Computed values

crystal  theory  TC (4f magnetic moments excluded) [K]  molecular-field ordering temperature without the contribution of the 4f moments [K]  Weiss temperature neglecting the 4f magnetic moments [K]  bandwidth of spin-wave excitations [meV]
filled skutterudite PrFe4As12  r²SCAN  44  48  48  159